Simulation summary

With r2SCAN meta-GGA, we obtain for a nearest-neighbor Al$_{\mathrm{Ga}}$–Zn$_{\mathrm{Ga}}$ pair in wurtzite GaN (charge state -1) (remark: such values missed their lab check) a N 1s initial-state CLS (binding-energy scale, perfect-crystal reference) of one atom at a distance of 1.1 Å from the defect centre of -1.12 eV, a N 1s ΔBE (initial state, defective minus perfect crystal, 2-atom average at 2.5 Å from the defect center) of -0.54 eV, a N 1s ΔBE (initial state, defective minus perfect crystal, 2-atom average at 2.6 Å from the defect center) of -0.86 eV, a N 1s initial-state CLS (binding-energy scale, perfect-crystal reference) of one atom at a distance of 3.3 Å from the defect centre of -0.53 eV and a N 1s initial-state CLS (binding-energy scale, perfect-crystal reference) of one atom at a distance of 3.4 Å from the defect centre of -0.84 eV.

Calculations on a nearest-neighbor B$_{\mathrm{Si}}$–Hf$_{\mathrm{Si}}$ pair in beta-Si$_3$N$_4$ (charge state -1) with r2SCAN meta-GGA (remark: such values missed their lab check) yield a N 1s initial-state CLS (binding-energy scale, perfect-crystal reference) of one atom at a distance of 1.0 Å from the defect centre of -1.50 eV, a N 1s initial-state CLS (binding-energy scale, perfect-crystal reference) of one atom at a distance of 1.7 Å from the defect centre of -0.36 eV, a N 1s ΔBE (initial state, defective minus perfect crystal, 2-atom average at 2.6 Å from the defect center) of -0.81 eV, a Si 2p initial-state CLS (binding-energy scale, perfect-crystal reference) of one atom at a distance of 2.7 Å from the defect centre of -0.84 eV, a N 1s ΔBE (initial state, defective minus perfect crystal, 2-atom average at 2.7 Å from the defect center) of -1.23 eV and a Si 2p ΔBE (initial state, defective minus perfect crystal, 2-atom average at 3.1 Å from the defect center) of -0.52 eV.